Computed values

Ba₂SrSb₂ (P3̄m1) by LDA → calculated smallest direct gap 0.488 eV
Ni₅Ga₂Si (100) surface (I4/mmm), 7.3 Å film by r2SCAN → work function 4.81 eV
Rh₂ZnSn₄ (R3̄m), Ag(Zn), 1 in 4 by HSEsol → density of states within about 0.4 eV of the Fermi level 0.313 states/eV per atom
BaCa₂ZnSe₄ (Cmcm), Va(Se)× (next to 4 Ca), 32-atom cell, from the pure elements by r2SCAN → formation energy 4.94 eV